Calculated properties

- Cs2SeF2Cl4 (#139), Al_{Se}, 1 out of 4: r2SCAN+D3(BJ)-ATM (remark: doubtful) net spin moment of the cell 0.500 μB, largest spin moment on one atom 0.065 μB
- WPbO4 (#198), tungsten-site vanadium, 1 out of 4: mBJ net spin moment of the cell 1 μB, largest spin moment on one atom 0.501 μB
- BaCuSb (#194), Sn_{Sb}, 1 out of 8: PBEsol+D3(BJ) (remark: doubtful) net spin moment of the cell 0.307 μB, largest spin moment on one atom 0.064 μB
- LiAgGa2S4 (I-42m), Zn substituting for Ga, 1 in 8: LDA (remark: doubtful: the moment doesn't fit the electron count, so bands are partly filled on this k-mesh) net spin moment of the cell 0.868 μB, largest spin moment on one atom 0.083 μB
- BaPtAs2O8 (#12), Sn_{As}, 1 out of 6: r2SCAN net spin moment of the cell 1 μB, largest spin moment on one atom 0.338 μB
- CaRu2O6 (#162), neutral Ca_{Ru}, supercell of 27 atoms: r2SCAN+D3(BJ)-ATM net spin moment of the cell 0.000 μB, largest spin moment on one atom 1.581 μB
- Sr3TiO5 (#140), Na_{Sr} (10-fold site), 1 out of 12: BEEF-vdW net spin moment of the cell 1.002 μB, largest spin moment on one atom 0.192 μB
- Cm3CdO4 (#166), neutral Vac_{Cd}, supercell of 32 atoms: PBEsol net spin moment of the cell 0.185 μB, largest spin moment on one atom 6.289 μB
- tetragonal SrTiO3 (#140), Lu_{Ti}, 1 out of 8: vdW-DF (remark: doubtful) net spin moment of the cell 0.467 μB, largest spin moment on one atom 0.028 μB
- Ca2PbI6 (#162), neutral Vac_{Ca}, supercell of 27 atoms: rVV10 (remark: doubtful) net spin moment of the cell 0.361 μB, largest spin moment on one atom 0.042 μB
- Rb4CdZnSn2 (#12), Cu_{Zn}, 1 out of 4: LDA (remark: doubtful: the moment doesn't fit the electron count, so bands are partly filled on this k-mesh) net spin moment of the cell 0.750 μB, largest spin moment on one atom 0.253 μB
- CsIn5S8 (#12), neutral Vac_{In} (site 2 of 3), supercell of 28 atoms: LDA (remark: doubtful) net spin moment of the cell 0.332 μB, largest spin moment on one atom 0.080 μB